Computed values

Q: What does r2SCAN give for ScPd₂Al₃ (P6/mmm, #191)?
A: The reflectance (450 nm) is 43 %, the reflectance (550 nm) is 39 %, the reflectance (633 nm) is 44 % and the reflectance (650 nm) is 46 %.

Task: estimate the r2SCAN result for Ca₄Ni₃Ga (Pmm2, #25).
Answer: reflectance (450 nm) 52 %, reflectance (550 nm) 53 %, reflectance (633 nm) 54 % and reflectance (650 nm) 54 %